Task: estimate the r2SCAN result for the (1 0 0) surface plane of sodium barium aluminum oxide NaBa₂AlO₄ (space group Cmc2₁).
Answer: surface energy per unit area 0.5 J m⁻²

Q: What does r2SCAN+rVV10 give for the (10-16) surface plane of copper magnesium iodide Cu₂MgI₄ (space group P-3m1)?
A: The surface energy per unit area is 0.2 J m⁻².

Q: What does r2SCAN give for the (1 0 1) surface plane of copper gallium aluminum telluride Cu₂GaAlTe₄ (space group I-4)?
A: The surface energy per unit area is 0.4 J m⁻².

Q: What does r2SCAN give for the (01-12) surface plane of aluminum tantalum sulfide AlTa₄S₈ (space group R3m)?
A: The surface energy per unit area is 0.5 J m⁻².

Q: What does r2SCAN give for the (2-10) surface of Ba9Sn11O30 (space group P1) (remark: may be polar)?
A: The surface energy per unit area is 1.1 J m⁻².

Task: estimate the PBEsol result for the (0 1 3) surface plane of orthorhombic Ni₄B₃ (nonmagnetic calculation).
Answer: surface energy per unit area 2.4 J m⁻²

Task: estimate the r2SCAN+rVV10 result for the (0001) surface plane of Y₂Al₂Si₂As (space group R-3m).
Answer: surface energy per unit area 1.1 J m⁻²

Q: What does r2SCAN give for the (0001) surface of LaSn4Te2 (space group P-3m1)?
A: The surface energy per unit area is 0.0 J m⁻².

Task: estimate the r2SCAN result for the (1 1 0) surface plane of aluminum rhodium oxide Al₃RhO₆ (space group Pc).
Answer: surface energy per unit area 1.8 J m⁻²

Q: What does r2SCAN+rVV10 give for the (11-1) surface of Tl4Au3Te4 (space group C2/m)?
A: The surface energy per unit area is 0.4 J m⁻².

Task: estimate the r2SCAN result for the (0001) surface plane of intermetallic ZrGa₂Al (space group P-3m1).
Answer: surface energy per unit area 0.7 J m⁻²

Task: estimate the r2SCAN result for the (10-10) surface of AlTaN2 (space group P3m1).
Answer: surface energy per unit area 2.2 J m⁻²